Computed values

crystal	case	method	remark	result
a-SiO₂ carrying 1.4 free OH nm⁻²	ligand transfer O* + Htfac → O-H* + tfac* (tfac = trifluoroacetylacetonate), which hands tfac to a top Si atom (originally bonded to 4 O), 1.45 nm² cell	rev-vdW-DF2//r²SCAN+rVV10	not checked against measurements; one patch of a glass that a learned potential made; other bonds change too; the site is in a strained three-membered ring; the surface is metastable, as it has a lower form	activation barrier in the reverse direction 1.33 eV
oxygen vacancy in low-density amorphous InGaZnO₄ (4.75 g/cm³)	-	DD-PBE0	a learned potential made the glass; not checked against measurements; in r2SCAN it would probably ionise first at most sites; a larger cell would probably lower r2SCAN's barrier at most sites	inter-site standard deviation of the lowest single-step vacancy migration energy, charge 0 0.60 eV
bare Ru(0001)	tetrakis(ethylmethylamido)hafnium adsorbed on a full inhibitor layer of trimethoxy(propyl)silane (bound by Si(nPr)(OMe)3 → SiC6H15O3* + ½ H2; 1.9 per nm²), less one molecule per cell,, 1.57 nm² cell, gas at 10 Pa	transition-state theory on rev-vdW-DF2//r²SCAN+rVV10	not checked against measurements; the inhibitors move aside, over an unknown barrier; with estimated vibrations	log10 θ_mol,eq (fractional, non-reactive) at 250 °C -3.6
hydroxylated m-HfO₂(1̄11) slab with 2.3 singly coordinated and 2.3 bridge-bonded OH groups per nm² of surface	C atom (bonded to 3 H and O; one of 4 alike) of intact adsorbed Hf(OMe)4, coverage 0.76 per nm²	r²SCAN ΔSCF on r²SCAN+rVV10 geometries	its lab check passed, but had no case like this; a bond of the surface opens	E_B(C 1s) (adsorbate-free surface E_vac = 0, calibrated to one experimental line) 291.16 eV